Calculated properties

When the band of the symmetric C-H stretch of CH3 bonded to N (4 modes per cell) at the reacting site after the step O-Mo(NMe2)3* → O-MoH(NMe2)2* + MeN=CH2 (earlier: Mo(NMe2)4 binds at O-H and loses NMe2 as HNMe2) on (101)-oriented alpha-cristobalite SiO₂ with 4.9 Q3 Si-OH surface sites per nm² (A_cell = 1.6 nm²) is calculated with r²SCAN+rVV10 (remark: such values missed their lab check in r2SCAN+rVV10; the product may have lower forms), the harmonic wavenumber (intensity-weighted mean) is 2975 cm-1, the anharmonic wavenumber (Morse estimate) is 2844 cm-1 and the harmonic wavenumber with D in place of H is 2136 cm-1.